Calculated properties

r2SCAN+U predicts that rhombohedral Li₂ZnMnCl₆ (R3) has a theoretical band gap of 4.17 eV. r²SCAN gives monoclinic Au₅Zn₇ (C2/m) a theoretical band gap of 0.00 eV. r²SCAN gives MgTiNiCu (F-43m) a theoretical band gap of 0.00 eV. HSE06 predicts that trigonal CaFeTeO₆ (P3̄1c) has a theoretical band gap of 1.62 eV.